First-principles data

We ran LAK on HfZr5Si2O16 in I-4m2 (remark: doubtful: it includes the strain energy of another functional's geometry) and found that its alloy formation enthalpy from the P-43m parent compounds Zr3SiO8 and Hf3SiO8 is 0.491 meV per atom.

We ran DFT (PBEsol) on Hf5ZrSi2O16 in I-4m2 and found that its alloy formation enthalpy from the P-43m parent compounds Zr3SiO8 and Hf3SiO8 is 0.352 meV per atom.